At the r2SCAN+D3(BJ) level, Al₃Ga₃TeSe₂S₃ (P31m) (remark: without LO-TO splitting) shows a highest Γ-point phonon frequency of 427 cm^-1.

At the PET-OMat-S (machine-learned potential) level, α-ZnP2 (P43212) (-2.25% uniaxial strain along [001]) shows a strain-induced change in total energy of 3.017 meV/atom and a σ_uniaxial (tensile > 0) of -2.120 GPa.

At the Stillinger-Weber (force field) level, β-mercury sulfide (F4̄3m) (biaxially strained by +3% in the (001) plane) shows a lowest optical phonon frequency at Γ (imaginary shown as negative) of 338.5 cm^-1.

According to SCAN, Mg₂NH (R3̄m) has a ΔH_f of -0.69 eV per atom.

According to SG4, Rb₂CsAs (Fm3̄m) (remark: doubtful) has a relative permittivity ε_r (electronic contribution, averaged over directions) of 7.915 and an isotropically averaged refractive index n(λ → ∞) of 2.813.

At the r2SCAN-L level, Ru3CuAl2 (P3m1) (on the lattice of Ag3CuAl2) shows a density of states within about 0.2 eV of the Fermi energy of 0.967 states/eV per atom.

At the PBEsol level, Ga2SeS (R3m) shows a ΔH_f of -0.37 eV per atom.

According to DD-r2SCANH, RuSr₂H₆ (Fm3̄m) (biaxially strained by +2% in the (001) plane) has a calculated E_g (direct) of 4.661 eV.

According to PET-OMat-S (machine-learned potential), TiPtAl2 (Fm-3m) has a longitudinal sound speed in the polycrystalline material of 4.854 km/s, a v_t (polycrystal) of 2.238 km/s and a Debye temperature from elastic wave velocities of 303.1 K.

According to MACE-MPA-0 (machine-learned potential), Mo2W7 (P-3m1) (remark: without LO-TO splitting) has a highest Γ-point phonon frequency of 225 cm^-1.

According to PET-OMat-S (machine-learned potential), RuFeMn₂ (Pmm2) (under 4 GPa pressure) (remark: without LO-TO splitting) has a highest Γ-point phonon frequency of 280 cm^-1.

According to LDA, Pb4Cd2S3Se3 (C2/m) (+0.75% uniaxial strain along [010]) has an average volume per atom of 24.2 Å3/atom.

At the BEEF-vdW level, TiMoS3Se (P3m1) (+0.75% uniaxial strain along [11-20]) shows an average volume per atom of 20.8 Å3/atom.

At the r2SCAN level, NaLiHgSiSe4 (I-4) shows a density ρ of 4.566 g/cm3, a mean NN distance of 2.432 Å, a lattice parameter a of 5.812 Å, a length of lattice vector c of 12.37 Å, a mean interatomic distance between lithium and its 4 nearest neighbouring atoms of 2.567 Å and a mean interatomic distance between sodium and its 4 nearest neighbouring atoms of 2.777 Å.

According to r2SCAN, Zn₂Pt₂Ba (I4/mmm) (under +1.12% shear between [100] and [001]) has a lowest optical phonon frequency at Γ (imaginary shown as negative) of 63.81 cm^-1.

At the SevenNet-l3i5 (machine-learned potential) level, Tl₂NaKI₄ (P2/m) (-3% uniaxial strain parallel to [100]) shows an average volume per atom of 42.6 Å3/atom.